| Crystal | Space group | Theory | V/N [Å^3/atom] |
|---|---|---|---|
| BaSrTiPbO₆ | No. 8 | PBE | 14.3 |